Task: estimate the r2SCAN-L result for Pt8TaZr [Cmmm].
Answer: density of electronic states g(E) within roughly 0.2 eV on either side of the Fermi level 1.024 states/eV per atom